Computed values

Compound; System; Theory; Remark; Result
glassy Y2O3; one N2 molecule, at one cell's bottleneck, in a ring of 4 Y and 4 O atoms, centred 1.91 Å from the nearest atom of the undisturbed glass, closest contact N to O 2.32 Å, at the transition state; r2SCAN+rVV10; a learned potential made the glass; "Bader charge of the molecule -0.26 e; bond length in the molecule 1.128 Å; largest displacement of an atom of the glass 0.43 Å; strain energy of the glass 0.86 eV"
free-standing wurtzite (P6_3mc) GaN(0001) slab with 6 cation layers; 4 each of Cl⁻ and H⁺ adsorbed on the positive and negative surfaces, respectively, per 2×2 cell of 35 Å²; PBEsol on r2SCAN+rVV10 geometries; "not checked against measurements; the relaxation didn't fully converge; unsure, as the film's gap is nearly or fully closed in r2SCAN+rVV10; sensitive to the arrangement of H"; vacuum level at the polarization's positive face minus that at its negative face 4.59 eV
O vacancy near the a-SiO2/monolayer-MoS2 interface; within a-SiO2, 5.5 Å beyond interface 2, first shell of 2 Si; HSE06+D3(BJ); "one site in one model; one charge is only metastable; not converged with the cell's size; this method missed its lab check"; "transition level above valence band of monolayer MoS2 (+2/0) -0.89 eV; transition level below conduction band of monolayer MoS2 (+2/0) 3.01 eV; transition level above valence band of amorphous SiO2 (+2/0) 1.85 eV; transition level below conduction band of amorphous SiO2 (+2/0) 5.62 eV"
wurtzite Zn0.67Mg0.33O with Li on 4.17% of the cation sites and compensating vacancies on 2.08% of the O sites; stress-free, one quasi-random Zn30Mg16Li2O47 cell, uniform polarization reversal through the layered hexagonal structure; DFT (LDA); not checked against measurements; "switching barrier 41.5 meV per formula unit; energy of the reversed state relative to the start, with the dopants left in place 4.6 meV per formula unit; spontaneous polarization (half the charge switched along c) 80.5 μC/cm²"
Ag in place of one N atom 2.1 Å below the TiN(100) surface; -; r2SCAN+rVV10 on rescaled rev-vdW-DF2 geometries; the same calculation in rev-vdW-DF2 missed its lab check on pure metals; "substitution energy (Ag taken from solid Ag, N returned to gaseous NH3 minus 3/2 H2) 8.38 eV; segregation energy (from the like site 4.3 Å deep, negative if this site is favored) -0.21 eV"
freestanding (001)-oriented HfO2 thin film 2 cation layers thick, cut from the ferroelectric orthorhombic Pca2_1 phase; polar axis [001], H2O-covered surfaces (2 H2O/26 Å² each); one-shot HSE06 on r2SCAN+rVV10 orbitals and geometries; "not checked against measurements; includes the effect of the field from its faces' net charge; it may have no barrier to the lower form; only metastable"; "excess energy per surface area (mean of both faces, relative to the crystal and free H2O at 0 K) 0.054 J/m²; energy relative to the bulk monoclinic (P21/c) phase and free H2O at 0 K 116.4 meV per cation"
gaseous BCl2(dmae); name: dichloro(2-dimethylaminoethoxy)borane; binary-encounter-Bethe (BEB) theory on Hartree-Fock orbitals with an ωB97M-V threshold; this method missed its lab check; peak total electron-impact ionization cross section 20.9 Å²
α-cristobalite SiO2(101) surface with 4.9 single silanol groups per nm²; "band of the Si-O stretch of OH bonded to Si (mixed with the rock of CH3 bonded to C; motion of the slab's own bonds; the higher in wavenumber of 2 such; 2 modes per cell) at the reacting site after the step O-SiMe3* + ZnEt2 → O-ZnEt* + SiMe3Et (earlier: SiMe3(NMe2) binds at O-H and loses NMe2 as HNMe2), simulation cell of 1.6 nm²"; r2SCAN+rVV10; "such values missed their lab check in r2SCAN+rVV10; the product may have lower forms"; "harmonic wavenumber (intensity-weighted mean) 942 cm-1; harmonic wavenumber with D in place of H 805 cm-1"